Simulation summary

Calculations on monoclinic BaCaSnSb₂ [C2, #5] with PET-MAD-S 1.6 (machine-learned potential) yield an enthalpy of mixing ΔH_mix from the Immm end members Ba₂SnSb₂ and Ca₂SnSb₂ of 37.77 meV per atom. With WC, we obtain for the (110) surface of PdNiCu4 [P4/mmm] (9.4 Å film) (remark: doubtful: it includes the strain energy of another functional's geometry) a γ_surf of 2.16 J m-2. With AM05+SOC, we obtain for L12 FePd3 [Pm-3m] an electronic density of states near the Fermi level (within about 0.4 eV) of 1.086 states/eV per atom, a maximum site-projected spin moment of 3.269 μ_B and a maximum absolute local orbital moment of 0.081 μ_B. In the lab, it shows an ordered moment of 2.73 μB (AuCu3 type, for Fe, literature value, atomic order possibly incomplete). Calculations on Cr2SnSi3 [C2] with GGA-PBEsol yield an average nearest-neighbor distance around Si (CN = 10) of 2.618 Å and an average nearest-neighbor distance around Sn (CN = 10) of 2.631 Å.